Computed values

α-cristobalite SiO2(101) with a surface fluorine density of 4.9 nm⁻², etch step (*O)3SiF + Cl(g) → (*O)2SiClF + *O• (Cl• breaking the Si-O back bond, from the Si side), computational cell spanning 1.63 nm² in the surface plane
functional: RPBE//r²SCAN+rVV10
remark: r2SCAN+rVV10 missed its lab check on barriers; a lower path may exist; semilocal DFT tends to lower or remove radicals' barriers; without the halogen atom's spin-orbit coupling
relative TS energy (separated reactants = 0): 1.28 eV

a-Si3N4 with an areal density of 4.3 per nm² for NH2 and 4.3 per nm² for NH, reaction N-H* + RuCp2 → N-Ru(C5H5)* + CpH (RuCp2 = bis(cyclopentadienyl)ruthenium) at a full inhibitor layer of acetic acid (bound by AcOH + NH2* → C2H3O2* + NH3; 4.3 per nm²), cell footprint 1.16 nm²
functional: optB88-vdW//r²SCAN+rVV10
remark: not checked against measurements; its edge-sharing tetrahedra may be unusually reactive; one patch of a glass that a learned potential made; the slab has a lower form
E_TS − E(separated reactants): 2.39 eV
energy barrier with respect to the adsorbed state: 3.33 eV
change in transition-state energy due to the inhibitor (inhibited − uninhibited, most favorable site on each): 0.92 eV
reaction energy from the separated reactants to the adsorbed products: 1.33 eV
reaction energy including product desorption, relative to the separated reactants: 2.60 eV